DFT results

zinc-blende GaAs, Ti-on-Ga substitution, charge state -1, 2 unpaired electrons / r2SCAN / on-site force constant of Ti (in any direction): 11.0 eV/Å²